Simulation summary

[MACE-MPA-0 (machine-learned potential)] ZnTa2O6 (zinc tantalate) (P42/mnm, tetragonal): elastic stiffness constant C44 = 75.52 GPa, νH = 0.301, longitudinal wave speed cL in a polycrystal = 6.005 km/s, shear sound speed (polycrystalline) = 3.206 km/s, Debye temperature (elastic) = 467.1 K
[r2SCAN meta-GGA] RbCuF3 (rubidium copper trifluoride), thin (100)-oriented layer, thickness ~12 Å, H replacing the outermost F atoms (remark: doubtful): spin polarization P close to the Fermi level = -20.82 %
[r2SCAN meta-GGA] C2O6RbTl (R-3, rhombohedral), V_C^0 defect, relative to the pure elements, supercell of 30 atoms: defect formation enthalpy ΔHf = 6.22 eV
[HSE06 hybrid DFT] Pd2Si (palladium silicide) (P31m, trigonal), Ca_Pd defect (4-fold site), on 1 of 18 sublattice sites: DOS within ~0.4 eV of EF = 0.198 states/eV per atom
[mBEEF] ErCoSi2 (Cmcm): DOS within ~0.2 eV of EF = 0.893 states/eV per atom, spin polarization P close to the Fermi level = -48.33 %, largest on-site spin moment = 2.602 μ_B
[HSE06 hybrid DFT] (11-20) AuPd2V surface (R3m, rhombohedral), slab thickness = 6.9 Å: computed Eg = 0.00 eV
[MACE-MPA-0 (machine-learned potential)] Cd3Sb3Tl2 (P-1, triclinic), P_Sb defect (next to 3 Cd and 1 Sb), on 1 of 12 sublattice sites: ΔE_sub = 0.32 eV
[HSE06 hybrid DFT] Li2IrCl6 (R-3), sheet, 2 layers (remark: doubtful): computed Eg = 1.02 eV
[DFT-LDA] Al6Au3Hf2Ni2PtZr4 (Cm, monoclinic): DOS within ~0.4 eV of EF = 0.532 states/eV per atom
[r2SCAN meta-GGA] PPd2 (Fm-3m, cubic): E_form = -0.44 eV per atom
[r2SCAN meta-GGA] (001) IrO5Ti2 surface (C2/m, monoclinic), slab thickness = 9.7 Å: specific surface energy = 1.18 J/m^2
[r2SCAN meta-GGA] V2WSi3Ge3 (C2): average distance from Si to its 10 nearest neighbors = 2.642 Å, average distance from Ge to its 10 nearest neighbors = 2.644 Å
[r2SCAN+SOC] La2Ir4GaAs3 (P-4m2), neutral As vacancy (5-fold site), 30-atom cell, from the pure elements (remark: doubtful: it includes the strain energy of another functional's geometry): defect formation enthalpy ΔHf = 3.02 eV
[r2SCAN meta-GGA] AsFSrZn, thin (100)-oriented layer, thickness ~8 Å, Sb replacing the outermost As atoms: electron affinity = 2.61 eV
[BEEF-vdW] BrClO6Tl2 (R3m, rhombohedral): incompressibility = 12 GPa
[DFT (PBEsol)] Ba8ZnGa2 (P-1), neutral Ga interstitial, 33-atom cell: DOS within ~0.4 eV of EF = 1.004 states/eV per atom
[r2SCAN meta-GGA] MgPb2SnTe4 (P2/m, monoclinic), Sb_Pb defect (site 1 of 2), on 1 of 8 sublattice sites: a-axis lattice constant = 7.740 Å, unit cell dimension b = 4.484 Å, unit-cell edge length c = 7.792 Å, average of the 6 shortest interatomic distances from the doping site = 3.139 Å, change in average atomic volume = -0.805 %
[HSE06 hybrid DFT] Rb2NiBr4Cl2 (I4/mmm): computed Eg = 0.80 eV
[DFT-LDA] BiO4Ru (Cmcm, orthorhombic) (remark: doubtful: it includes the strain energy of another functional's geometry): E_form = -1.42 eV per atom
[DFT (PBEsol)] (110) AlCoCuTa surface (F-43m, cubic), slab thickness = 8.4 Å: WF = 4.71 eV
[HSE06 hybrid DFT] InAl6P4As3 (R3m), neutral P vacancy (site 1 of 4), 42-atom cell, from the pure elements (remark: doubtful: it includes the strain energy of another functional's geometry): defect formation enthalpy ΔHf = 4.65 eV
[HSE06 hybrid DFT] Hf2TiSe2Te4, Br substituting for Te (next to 3 Hf) in a sheet, 1 in 12 (remark: doubtful): WF = 4.72 eV
[DFT-LDA] (110) BaSiSr surface (F-43m, cubic), slab thickness = 5.5 Å: specific surface energy = 0.64 J/m^2
[r2SCAN meta-GGA] Ag3Pt5 (C2/m, monoclinic), Cu_Ag defect (site 1 of 2), on 1 of 9 sublattice sites: a-axis lattice constant = 12.23 Å, unit cell dimension b = 2.771 Å, unit-cell edge length c = 9.345 Å, average of the 12 shortest interatomic distances from the doping site = 2.787 Å, change in average atomic volume = -1.309 %
[r2SCAN meta-GGA] GdInPd6Y (P3m1, trigonal): V/N = 18.9 Å^3/atom
[HSE06 hybrid DFT] famatinite Cu3S4Sb, N_S defect, N doping level: 12.5%: DOS within ~0.4 eV of EF = 0.333 states/eV per atom
[WC] (001) Pt2W surface (Cmcm, orthorhombic), slab thickness = 4.5 Å: DOS within ~0.2 eV of EF = 0.859 states/eV per atom
[r2SCAN meta-GGA] (11-20) GeMoO2 surface (R-3m, rhombohedral), slab thickness = 4.2 Å: mean distance to the closest neighbouring atom = 2.051 Å, film thickness t from the outermost nuclear positions = 2.953 Å, min. internuclear distance = 1.996 Å
[r2SCAN meta-GGA] Ca2CuPt3 (R-3m, rhombohedral), Pt_Cu^0 defect, 24 atoms per supercell: DOS within ~0.4 eV of EF = 0.506 states/eV per atom
[rev-vdW-DF2] Hf3S2Se4Te2Ti (Cm, monoclinic): V/N = 25.0 Å^3/atom
[r2SCAN+D3(BJ)-ATM] Ag4Zn3 (I4/mmm) (remark: doubtful): DOS within ~0.4 eV of EF = 0.274 states/eV per atom
[r2SCAN meta-GGA] IrY5Zn4 (P4/mmm, tetragonal), Zn_Y^0 defect (site 3 of 3), 40 atoms per supercell: average displacement of first-nearest-neighbor atoms away from the defect site = -0.133 Å, maximum change in position of a host atom = 0.361 Å